Computed values

Calculations on SrLaFeTaO6 (space group Pc) with r2SCAN+U yield a crystal density of 7.14 g/cm^3 and a ΔE vs. competing phases of -3 meV atom⁻¹. With DFT (r2SCAN), we obtain for MoPdAg2 (space group P2/m) a crystal density of 10.69 g/cm^3, a ΔE vs. competing phases of 32 meV atom⁻¹, a crystal binding energy relative to isolated atoms of 3.90 eV/atom and a D(EF) of 0.36 per eV per atom. With DFT (r2SCAN), we obtain for ZnScO (space group R-3m) a crystal density of 4.65 g/cm^3, a ΔE vs. competing phases of 229 meV atom⁻¹, a crystal binding energy relative to isolated atoms of 4.85 eV/atom and a D(EF) of 0.26 per eV per atom. Calculations on CaMg3Cd2Bi4 (space group P2/m) with r2SCAN+rVV10 yield a crystal density of 6.75 g/cm^3 and a crystal binding energy relative to isolated atoms of 2.42 eV/atom.